Within optB88-vdW//rev-vdW-DF2, the reaction SiH3N(CH3)2* → N(CH3)2* + SiH3* on Si-terminated C54-TiSi2(111) (remark: not checked against measurements) is found to have a reaction energy (each species adsorbed separately) of -0.05 eV.
Within optB88-vdW//rev-vdW-DF2, the reaction CH2OH* → CH2* + OH* on Si-terminated Mo3Si(110) (remark: not checked against measurements) is found to have a reaction energy (each species adsorbed separately) of -0.81 eV.
Within optB88-vdW//rev-vdW-DF2, the decomposition of *CCN to *CN and *C over CsCl-type RuSi(110) with mixed Ru/Si termination (remark: not checked against measurements) is found to have a reaction energy (each species adsorbed separately) of 0.31 eV.
the reaction CH3O* → HCHO* + H* on Rh(111) was studied in optB88-vdW//rev-vdW-DF2 (remark: not checked against measurements), where its reaction energy (each species adsorbed separately) equals -0.07 eV.
the reaction W(N(CH3)2)2* + O* → W(CH3NCH2)(N(CH3)2)* + OH* on W(110) was studied in rev-vdW-DF2 (remark: this method puts whole depositions too far uphill), where its reaction energy (each species adsorbed separately) equals 0.57 eV.
Within rev-vdW-DF2, loss of one H atom from adsorbed CH3CHCH2 to the surface, forming CH3CHCH* and H*, on Al-terminated CuAl2(001) (θ phase) (remark: not checked against measurements) is found to have a reaction energy (each species adsorbed separately) of 0.06 eV.
The reaction P (second layer) + Si (top layer) → P (top layer) + Si (second layer) (direct exchange between the top two layers; the two bonded atoms swap places directly, with no adatom or vacancy to help) on clean silicon (001) 2×1 surface under an equibiaxial in-plane strain of +1.5% (2.44 nm² simulation cell) was studied in r²SCAN+rVV10 (remark: not checked against measurements; a bare dimer is flat rather than buckled in some state; on this stretched face a flat dimer may be lower), where its reaction energy equals -0.75 eV.
dissociation of adsorbed CHNH2 into adsorbed CNH2 and an adsorbed H atom on Si-terminated MnP-type RhSi(011) (axes b < a < c) was studied in optB88-vdW//rev-vdW-DF2 (remark: not checked against measurements), where its reaction energy (each species adsorbed separately) equals 0.53 eV.
Within r²SCAN+rVV10//rev-vdW-DF2, the reaction MoH2(EtCp)2* + O* → MoH2(cyclo[C(CH2CH2)CHCHCHCH])(EtCp)* + OH* on Mo(110) (remark: this method puts whole depositions too far uphill) is found to have a reaction energy (each species adsorbed separately) of 0.62 eV.
Within r²SCAN+rVV10//rev-vdW-DF2, the reaction AlH2* → AlH* + H* on Ru(0001) (remark: this method puts whole depositions too far uphill) is found to have a reaction energy (each species adsorbed separately) of -0.15 eV.
Within r²SCAN on r²SCAN+rVV10 geometries, the reaction Al-O + H2O → Al-OH + H-O of one molecule with one Al-O bond in amorphous MgAl2O4 (at one 1.83 Å bond picked for a low transition state, with the attacked Al bonded to 4 O, and the leaving O to 3 Al at angles of 112° and 131° to the bond) (remark: the same calculation in r2SCAN+rVV10 missed its lab check on reaction energies; a learned potential made the glass; other bonds change too; the search is unsure in glasses with a metal; includes a lasting rearrangement of the glass) is found to have a reaction energy (from the free gas and the empty glass, negative if favourable) of -0.30 eV.
Within optB88-vdW//rev-vdW-DF2, SiH3N(CH3)2(ads) → N(CH3)2(ads) + SiH3(ads) on PtSi(011) with Si termination, axes b < a < c (remark: not checked against measurements) is found to have a reaction energy (each species adsorbed separately) of -0.66 eV.